Calculated properties

## film of Pb2ZrTiO6(100) [perovskite (110)] on Si(100)
r2SCAN+rVV10 results
interfacial work of separation: 1.48 J m-2
potential step due to the interface dipole: -2.15 eV